First-principles data

## (2×2)-O/Ru(0001), 0.25 ML in hcp hollow sites, band of the C-C stretch of CH3 bonded to C (mixed with the skeletal bend at C bonded to three C and Pt; skeletal bend at Pt bonded to seven C and two Ru; one mode per cell) at the reacting site after the step Pt(MeCp)Me3 → Pt(MeCp)Me2* + Me*, slab model with a cell area of 1.0 nm²
DFT (PBEsol) results
remark: not checked against measurements; the product may have lower forms
IR intensity per cell with the field normal to the surface: 0.1 km/mol

## ordered Hf0.5Zr0.5O2 (Pc, monoclinic), aluminum–hydrogen defect pair (Al(Zr)–H(i)), total magnetic moment 0 μB for q = 0 and 1 μB for q = -1
r2SCAN meta-GGA results
remark: one charge is never the lowest (negative U); one charge would lose its carrier to a band; the host also self-traps holes; such energies were too low in their lab check
Eem for hole capture at q = -1 (vertical, if radiative): 3.56 eV

## layered hexagonal (held flat) AlN with Mg on 8.33% of the cation sites and V on 4.17% of the cation sites, stress-free, one quasi-random Al42Mg4V2N48 cell
DFT-LDA results
remark: not checked against measurements
energy difference from the wurtzite phase, E − E_wurtzite: 128.1 meV per formula unit

## ordered Mg0.5Zn0.5Se (P-4m2, tetragonal), magnesium-site antimony (SbMg), alloy with ordered site occupancies
HSE06 hybrid DFT results
free-to-bound emission linewidth at 300 K (hole capture in charge state 0): 0.48 eV

## fluorinated wurtzite ZnO(10-10) with 11.9 F per nm², Cl atom (bonded to Mo, and to 2 Zn of the surface) of intact adsorbed MoO2Cl2, at a coverage of 0.75/nm²
HSE06 ΔSCF on r²SCAN+rVV10 geometries results
remark: not checked against measurements; the surface is metastable, as it has a lower form; partly dissociated, with a bond stretched by over 18%; at best metastable, as a reacted form is lower; a bond of the surface opens
Cl 2p3/2 core-level shift (CLS) from the line of Cl bound to Mo in gas-phase MoO2Cl2: -1.29 eV

## gas-phase reaction SiF2(CH3)2 + HF → SiF3CH3 + CH4
r²SCAN-D4//ωB97X-D3(BJ) results
reaction enthalpy ΔHr (298 K): -155.0 kJ/mol

## 2H-AlN, aluminum-site vanadium, charge -1, spin 3/2, about C1 symmetry, nucleus: Al with 4 N at 1.86 to 1.91 Å, 3.03 Å from the atom with the most spin
DD-PBE0 on HSE06 geometries results
remark: the sign means little, as η is near 1
quadrupole coupling constant CQ(²⁷Al): -1.49 MHz

## Mg-Zr co-doped wurtzite AlN with 16.7% Mg and 16.7% Zr on the cation sites, (0001) thin film, in-plane biaxial strain -2%, one Al32Mg8Zr8N48 quasirandom supercell, homogeneous ferroelectric switching along the path through the planar h-BN-like configuration
DFT (PBEsol) results
remark: not checked against measurements
ferroelectric switching barrier: 357.4 meV per formula unit
energy of the polarization-reversed state with respect to the starting state, for a fixed dopant arrangement: -5.3 meV per formula unit
spontaneous polarisation along c, taken as half the switched charge: 126.0 μC cm⁻²

## non-crystalline In2O3, O atom (neighbours In at 2.00 Å (which has 5 O), In at 2.07 Å (5 O), In at 2.12 Å (5 O)), quenched sample no. 5, free of defects, convolved with a 1 eV broadening function, energies calibrated on the observed peak of ZnO
r²SCAN with a full core hole results
remark: such values missed their lab check; a learned potential made the glass
leading-edge position of the O K-edge XAS at σ_abs = 0.25 Mb: 531.26 eV
normalized first moment of the O K-edge XAS spectrum over 528–548 eV: 538.39 eV
oxygen K-edge absorption peak energy (1st of 4 peaks): 533.0 eV
O K-edge NEXAFS peak energy (2nd peak out of 4): 537.2 eV
O K-edge XAS peak energy E_peak (3rd of 4): 540.1 eV
O K-edge NEXAFS peak position (4th of 4): 545.2 eV

## IrCl(CO)2 + CH3CH2I → Ir(C2H5)ClI(CO)2 (gas phase, oxidative addition)
transition-state theory with Eckart tunneling on CCSD(T)//ωB97X-D3(BJ) results
remark: the same calculation in ωB97M-V missed its lab check on rates; may be far slower at low pressure; backside and radical paths weren't searched; its basis overbinds saddles with such heavy atoms, so the barrier is probably too low
common logarithm of the high-pressure limiting rate coefficient in cm³ molecule⁻¹ s⁻¹ at 100 °C: -15.9
common logarithm of the high-pressure limiting rate coefficient in cm³ molecule⁻¹ s⁻¹ at 200 °C: -15.8
common logarithm of the high-pressure limiting rate coefficient in cm³ molecule⁻¹ s⁻¹ at 300 °C: -15.7
common logarithm of the high-pressure limiting rate coefficient in cm³ molecule⁻¹ s⁻¹ at 400 °C: -15.6

## a-GaZnO (Ga:Zn = 5:1), O atom (neighbours Ga at 1.90 Å (which has 4 O), Ga at 1.90 Å (5 O), Ga at 2.12 Å (5 O), Zn at 2.14 Å (4 O); 3.09 Å from the defect) at an O vacancy (charge +2; the missing O was bonded to 3 Ga and 1 Zn; nearest metals Ga at 2.1 Å, Ga at 2.3 Å, Ga at 2.8 Å, Zn at 2.9 Å and Ga at 3.1 Å), 1 eV broadening, energies calibrated against the measured ZnO peak
LAK with a full core hole on r²SCAN geometries results
remark: not checked against measurements; a learned potential made the glass; includes a lasting rearrangement of the glass
σ_peak (O K-edge absorption, 1st of 2 peaks): 1.04 Mb
O K-edge absorption cross section at the 2nd of 2 peaks: 1.19 Mb

## Br-substituted CdTe (F-43m, 1.56% Br occupancy on the Te site, 2.3×10²⁰ cm⁻³), ordered neutral dopants, r2SCAN+rVV10 lattice parameters of the pristine host, spin-orbit coupling neglected
r2SCAN meta-GGA results
remark: not checked against measurements
doping-induced valence band edge shift (aligned at the host cores): -0.025 eV
unfolded weight at the valence band edge Ev: 97 %
Br character of the VBM: 0.2 %
EC(doped) − EC(undoped) with the host cores aligned: -0.062 eV
unfolded weight at the conduction band edge Ec: 97 %
Br contribution to the conduction band minimum: 0.6 %

## diamond-cubic Ge (Fd-3m, cubic), substitutional niobium (NbGe), charge state +1, off-site Nb (interstitial–vacancy-like), free-carrier scattering neglected, defect concentration 1×10²⁰ cm⁻³
r²SCAN + T-matrix and Boltzmann transport results
remark: this method missed its lab check on dopants that give free carriers; rough, as its electronic state depends on the k-points
phonon thermal conductivity kph at 300 K for a Casimir length of 20 nm: 5.11 W m⁻¹ K⁻¹
phonon thermal conductivity kph at 300 K for a Casimir length of 100 nm: 8.41 W m⁻¹ K⁻¹
phonon thermal conductivity kph at 300 K for a Casimir length of 1000 nm: 14.2 W m⁻¹ K⁻¹

## RuTi (Pm-3m, cubic), vacancy-assisted osmium migration, on the Ti sublattice, in a pair with one Ti vacancy
r2SCAN meta-GGA results
remark: this method missed its lab check; may not be converged with the cell's size; an upper bound
activation energy of diffusion at a fixed vacancy concentration: 2.64 eV

## amorphous SiO2 with 4.1 OH/nm², band of the bend of OH bonded to Si (mixed with the Si-O stretch of O bonded to Hf and Si; Si-O stretch of OH bonded to Si; the higher in wavenumber of 2 such; one mode per cell) at the reacting site after the step O-H* + (O)2Hf(C5H5)(NMe2)* → (O)3Hf(C5H5)* + HNMe2 (earlier: HfCp(NMe2)3 binds at O-H and loses NMe2 as HNMe2, then the grafted group loses NMe2 as HNMe2 to another O-H), slab model with a cell area of 1.5 nm²
rev-vdW-DF2 results
remark: such values missed their lab check in r2SCAN+rVV10; one small patch, and a learned potential made the glass; the product may have lower forms
harmonic frequency: 987 cm⁻¹

## H-covered Si(110) (one H on each first-layer Si) after incorporating 3.2 HCl units per nm² of surface, recoil ejection of H from the surface, momentum imparted along the outward normal to H lying 0.97 Å below the uppermost atom and held to the surface by 1 H-Si bond, 1.25 nm² surface cell at 0 K
r²SCAN molecular dynamics results
remark: this method missed its lab check on differences between elements' cohesive energies; from the kinematics of one elastic head-on hit from behind, so not a sputtering threshold
min. He ion impact energy for threshold recoil: 6.32 eV
min. Ne ion impact energy for threshold recoil: 22.4 eV
min. Ar ion impact energy for threshold recoil: 42.3 eV
min. Kr ion impact energy for threshold recoil: 86.4 eV
min. Xe ion impact energy for threshold recoil: 134 eV
electron beam energy at the knock-on threshold: 1.86 keV

## 4H-CSi (P6_3mc, hexagonal), silicon-site iron (FeSi), 4H, hexagonal silicon site, neutral charge state
r²SCAN + T-matrix results
remark: not checked against measurements
minimum resonant phonon-scattering frequency, sharp or broad, from the phase shifts δ(ω): 7.3 THz

## hydroxylated m-HfO2(-111) with terminal and bridging OH coverages of 2.3 and 2.3 nm⁻², Al atom (in C3H7AlO; bonded to O, and to 3 O of the surface) of the adsorbed product of the step O-H* + O-AlMe(OiPr)* → (O)2Al(OiPr)* + CH4 (earlier: AlMe2(OiPr) monomer binds at O-H and loses Me as CH4), at a coverage of 0.76/nm²
PBEsol ΔSCF on r²SCAN+rVV10 geometries results
remark: its lab check passed, but had no case like this; its calibration, in a metal, may not carry over; the product may have lower forms
EB(Al 2p3/2) (adsorbate-free surface E_vac = 0, calibrated to one experimental line): 78.51 eV

## Al (Fm-3m, cubic), interstitial iodine (I(i)) diffusion, in its equilibrium configuration I kicks out a host Al atom and occupies its site
r²SCAN+rVV10 on rescaled r²SCAN geometries results
remark: not checked against measurements; the small cell strains the interstitial, raising its energy; the small cell strains the saddle, raising its energy; a lower path may have been missed; reaching this path from the most stable site may cost more
migration energy for three-dimensional diffusion excluding zero-point energy: 0.97 eV
ZPE-corrected 3D migration barrier (ZPE from r2SCAN): 0.97 eV

## HfF4(100) surface with one added formula unit of HfF4, reaction Hf(NMe2)2* + 2 F* → HfF2(NMe2)2(g) at the added Hf atom (originally bonded to 6 F), in-plane supercell area: 1.52 nm2
r²SCAN+rVV10 results
remark: not checked against measurements
E_des of the etch product: 2.49 eV

## hexagonal La2O3 (P-3m1, trigonal), hafnium–hydrogen defect pair (Hf(La)–H(i)), charge 0, on the O site with 4 La at 2.37 to 2.45 Å, atom: O with 1 Hf at 2.18 Å and 4 La at 2.67 to 2.79 Å, 2.2 Å from the defect
r2SCAN meta-GGA results
ground-state Bader charge of O: -1.42 e
shift in the QTAIM atomic charge of O from its value in the defect-free crystal: 0.02 e

## F monomer on Nb(110)
transition-state theory on r²SCAN+rVV10 results
remark: this method missed its lab check on barriers
rate constant k_hop(25 °C) per path, easiest direction: 4.6e+08 s⁻¹
rate constant k_hop(100 °C) per path, easiest direction: 2.9e+09 s⁻¹
rate constant k_hop(250 °C) per path, easiest direction: 2.3e+10 s⁻¹
rate constant k_hop(400 °C) per path, easiest direction: 7.3e+10 s⁻¹

## In_Si near the a-SiO2/a-InGaZnO4 interface, 5.8 Å deep in the a-SiO2 layer measured from interface 2, bonded to 4 O
HISS results
remark: one site in one model; a metastable level in HSE06; involves a charge at which the stack's own anions bond to each other; not converged with the cell's size; the same calculation in HSE06 missed its lab check
(+1/0) charge transition level above the VBM of amorphous InGaZnO4: 2.63 eV

## O vacancy with one extra N atom near the interface between (001)-oriented bixbyite In2O3 and an amorphous Al2O3 overlayer, in bixbyite In2O3, 2.4 Å from interface 1
r2SCAN meta-GGA results
remark: one site in one model; the passivant doesn't stay bonded at the defect; the defect moves or rebonds away from this site; includes a wider rearrangement of the stack; an unsure charge correction; the same calculation in HSE06 missed its lab check
thermodynamic charge transition level ε(+5/+4) above the valence-band maximum of bixbyite In2O3: 0.38 eV